Computed values

1. ordered In0.75Ga0.25Se (R3m), -1% equibiaxial strain in (0001): evGW0@PBEsol calculated band gap Eg 1.51 eV
2. La2Mn2O5 (Pbam), constrained to the La2Cu2O5 lattice: HSE06 total magnetic moment per atom 0.89 Bohr magnetons per atom
3. MgNi2Ga (Fm-3m): r²SCAN average DOS within approximately ±0.2 eV of the Fermi level 0.591 states/eV per atom, ⟨vF⟩ 5.394 10⁵ m/s, arithmetic mean of the Voigt and Reuss shear moduli 44.90 GPa, VRH-averaged elastic modulus E 121.5 GPa, elastic constant C11 154.9 GPa, elastic constant C12 129.9 GPa
4. LiAg3HfTe4 (P-43m): HSE06 CBM effective mass 0.97 m_0
5. C5Cl3BrOS (P21/c): rVV10 calculated band gap Eg 2.60 eV
6. Ni5AgIn9 (P31m), +1% equibiaxial strain in (0001): HSE06 average DOS within approximately ±0.4 eV of the Fermi level 0.245 states/eV per atom, mean in-plane normal stress in the tension-positive convention 1.887 GPa
7. ordered Cd0.5Zn0.5S (P-4m2), -0.8% equibiaxial strain in (110): PBEsol total (electronic + ionic) dielectric constant 9.5
8. Y3Li4Ge4 (Immm): r²SCAN average DOS within approximately ±0.4 eV of the Fermi level 0.225 states/eV per atom, arithmetic mean of the Voigt and Reuss shear moduli 52.21 GPa, VRH-averaged elastic modulus E 123.6 GPa, polycrystalline Poisson's ratio ν (Hill average) 0.183, longitudinal wave velocity of the polycrystalline aggregate 5.347 km/s, transverse acoustic velocity vT in polycrystalline form 3.329 km/s
9. Ir3Si (I4/mcm), +3% equibiaxial strain in (001): PET-OMAD-S (machine-learned potential) E_strain 33.53 meV atom⁻¹, mean in-plane normal stress in the tension-positive convention 11.97 GPa
10. Cd2Hg4S5Se (P3m1): WC calculated band gap Eg 0.00 eV
11. Y3Rh2Pt (P4/mmm): r²SCAN volume 20.3 Å^3/atom
12. Ga2Se2Te (I41md): evGW0@r2SCAN calculated band gap Eg 3.14 eV
13. ScTe (P63/mmc), +2% biaxial strain parallel to (0001), zero out-of-plane strain: HSE06 calculated band gap Eg 0.00 eV
14. NbMo2CrN2 (P4mm), +3% biaxial strain parallel to (001), zero out-of-plane strain: PBEsol+DMFT calculated band gap Eg 0.00 eV
15. TlIn4I5 (R-3m): PBEsol (remark: doubtful) directional harmonic mean hole mass ⟨1/mh*⟩⁻¹ 0.219 m_0
16. MnAl2TiO6 (R3), -0.5% equibiaxial strain in (0001): HSE06 (remark: not the ground state) total magnetic moment per atom 0.50 Bohr magnetons per atom